Simulation summary

[TASK on r2SCAN geometries] β-Ga2O3 (C2/m) with H on 1.67% of the O sites (9.5×10²⁰ cm⁻³), periodic array of neutral dopants, site beside 3 Ga (1 of them tetrahedral), at the undoped r2SCAN lattice, site symmetry m, no spin-orbit coupling (remark: not checked against measurements): calculated band gap Eg of the undoped host = 4.059 eV